DFT results

crystal & space group & system & theory & result \\
\hline
WTiMo2S8 & Imm2 & +2.4% uniaxial strain along [001] & r2SCAN+D3(BJ) & density of states within about 0.4 eV of the Fermi level 0.252 states/eV per atom; energy relative to the unstrained cell 6.151 meV/atom; uniaxial stress, positive in tension 4.648 GPa \\
Mg3CdGeO6 & R3m & - & DFT-LDA & density of states within about 0.4 eV of the Fermi level 0.276 states/eV per atom \\